Calculated properties

Nb₂CaS₆ (P-1) | r²SCAN | formation enthalpy -1.30 eV atom⁻¹
SnZrO₄ (Cmmm) | r²SCAN | density 6.06 g/cm3 | decomposition energy (negative if stable) 41 meV atom⁻¹ | atomisation energy per atom 6.15 eV atom⁻¹
Ti₂MnNiN₄ (P4/mmm) | r²SCAN | site magnetic moment (max.) 3.26 μB | magnetization 0.56 T | absolute spin polarisation at the Fermi level 4 % | FM stabilisation energy against the most favourable competing order -204 meV per magnetic atom
LiTaO₃ (lithium tantalate) (Pnma) | r²SCAN | formation enthalpy -2.83 eV atom⁻¹ [expt.: LiTaO3 (hexagonal, R3c): formation enthalpy = -1419.2 kJ/mol (298 K)]
Cu₃SF (Pbcm) | r²SCAN+rVV10 | net spin moment 0.00 μB per atom
SnCa₃O₄ (P2₁/m) | r²SCAN | average volume per atom 16.2 Å^3/atom
PdLiH₃ (Pm-3m) | r²SCAN | modulus of rigidity (G) 42 GPa | elastic modulus 109 GPa
InMg(1 3 0) (I4₁/a) | r²SCAN | E_surf 0.52 J/m2
BiSnHgAgSr₂ (P3m1) | r²SCAN+rVV10 | density 7.81 g/cm3 | decomposition energy (negative if stable) 5 meV atom⁻¹ | atomisation energy per atom 2.99 eV atom⁻¹ | density of states at the Fermi energy 0.03 per eV per atom
CrInZn₂S₅ (Cm) | r²SCAN+rVV10 | average volume per atom 19.7 Å^3/atom
Ag(BF4)F (P4/n) | HSE06 | calculated band gap 2.88 eV
Cr2CoGa (Pmma) | r²SCAN | site magnetic moment (max.) 2.48 μB | magnetization 0.01 T | absolute spin polarisation at the Fermi level 5 % [expt.: Cr2CoGa (phase not stated): saturation magnetisation = 0.0528 T (possibly incomplete atomic order)]
GaCl₂F (P-1) | r²SCAN+rVV10 | density 3.11 g/cm3 | decomposition energy (negative if stable) 10 meV atom⁻¹ | atomisation energy per atom 3.52 eV atom⁻¹
MnTiB₄ (Pbam) | r²SCAN | modulus of rigidity (G) 191 GPa | elastic modulus 454 GPa
SnCuMn (F-43m) | r²SCAN | density 7.21 g/cm3 | atomisation energy per atom 3.55 eV atom⁻¹ | density of states at the Fermi energy 0.239 per eV per atom
LiSbF₆ (lithium hexafluoroantimonate) (R-3) | r²SCAN | modulus of rigidity (G) 20 GPa | elastic modulus 45 GPa